rhombohedral Al4C3 (space group R-3m) was studied in r2SCAN, where its dE_g/dT near 300 K (fixed lattice, r2SCAN phonons) equals -0.364 meV/K.
Within RPBE, a (105)-oriented surface of alpha-ThSi2-type LaGe2 (space group I41/amd) is found to have an adsorption energy of atomic hydrogen at the GGA-RPBE level of 0.141 eV, a RPBE-calculated adsorption energy E_ads for CO of -0.40 eV and a RPBE adsorption energy difference ΔE_H − ΔE_CO of 0.54 eV.
Tb2RuAl4Si2 (space group I4/mmm) was studied in r2SCAN, where its G-modulus equals 65 GPa and its elastic modulus equals 160 GPa.
Within r2SCAN, Li3Ga7 (space group R-3m) is found to have a G-modulus of 11 GPa and an elastic modulus of 31 GPa.
A (131)-oriented surface of ThOsB4 (space group Cmmm) was studied in r²SCAN+rVV10, where its surface energy per unit area equals 2.44 J/m2.
AgZn2InTe4 (space group I-42m) was studied in HSE06, where its hole Fermi surface complexity factor (HSE06) equals 0.9, its minimum effective mass of holes over all directions at the HSE06 level equals 0.41 mₑ, its HSE06-calculated hole mass m_h along the highest-mass direction equals 0.52 mₑ, its minimum vertical separation between the two highest valence bands near the VBM (HSE06) equals 0.06 eV, its assured hole Fermi surface complexity factor (HSE06) equals 0.9 and its assured hole DOS mass m_dh calculated with the HSE06 hybrid functional equals 0.40 mₑ.
Within r2SCAN, Mn5Ga (space group Cmmm) is found to have a crystal density of 6.51 g/cm3, a formation energy with respect to competing phases of 16 meV per atom, a cohesive energy (E_coh) of 3.26 eV atom⁻¹ and a total density of states (TDOS) at E_F of 0.51 per eV per atom.
Within PET-MAD, the (111) surface of Co23B6 (space group Fm-3m) is found to have an E_ads(N2, molecular) (MLIP energies and geometries) of -1.07 eV.
MgHfO3 (space group R3c) was studied in r²SCAN+rVV10, where its crystal density equals 7.42 g/cm3, its formation energy with respect to competing phases equals 44 meV per atom and its cohesive energy (E_coh) equals 6.92 eV atom⁻¹.
Within r2SCAN, a sodium interstitial in Al3O3N (space group R-3m) (remark: may include the filling of a band) is found to have an insertion voltage for a single Na atom of -6.95 V.
A (111)-oriented surface of spinel CuCr2Se4 was studied in r2SCAN, where its r²SCAN ΔE_ads(Cl) equals -1.30 eV.
Fe4CoAl2 (space group R-3m) was studied in r2SCAN, where its largest site-resolved magnetic moment equals 2.69 Bohr magnetons, its spontaneous magnetization equals 1.50 T, its absolute DOS spin polarization at E_F equals 32 % and its E(lowest non-FM order) − E(FM) equals 78 meV per magnetic atom.
Cs2Zn3S4 (space group Ibam) was studied in NEVPT2, where its ligand-field excitation energy to the ⁴T_1(F) state of cobalt(II) equals 0.787 eV and its Co²⁺ ⁴A_2 → ⁴T_1(P) transition energy equals 2.31 eV.
Within r2SCAN, Sr2Ag2In (space group C2/c) is found to have an E_f of -0.40 eV atom⁻¹.
Within r2SCAN, Sc2TiN3 (space group I4/mmm) is found to have a G-modulus of 184 GPa and an elastic modulus of 437 GPa.
A (132)-oriented surface of Fe2Pt3Al (space group Cmmm) was studied in r2SCAN, where its r²SCAN ΔE_ads(O) equals -0.39 eV.